Simulation summary

[r²SCAN] lithium niobate-type zinc metagermanate: electron effective mass = 0.25 m_e